Simulation summary

We ran r²SCAN on ScZr4N in C2/c and found that its volume is 20.4 Å³ per atom.
We ran r²SCAN on Bi2Sn3Te6 in R-3m and found that its volume is 34.2 Å³ per atom.